Formula & Space group & Method & Result \\
\hline
Ca$_{4}$Mn$_{2}$Al$_{2}$O$_{11}$ & Fmmm, orthorhombic & r2SCAN+U & mean Bader atomic volume of calcium 11.1 Å^3; mean Bader atomic volume of manganese 6.7 Å^3; mean Bader atomic volume of aluminum 3.4 Å^3; mean Bader atomic volume of oxygen 12.9 Å^3 \\
La$_{4}$Al$_{5}$Br$_{2}$ & Cmmm, orthorhombic & r2SCAN meta-GGA & ρ × λ (worst axis) 69.0 ×10⁻¹⁶ Ω m² \\
La$_{7}$RhPt$_{4}$ & Cm, monoclinic & r2SCAN meta-GGA & E$_{form}$ -1.01 eV per atom \\
La$_{4}$CuGe$_{8}$ & Pmm2, orthorhombic & r2SCAN meta-GGA & DOS(E$_{F}$) 0.38 per eV per atom \\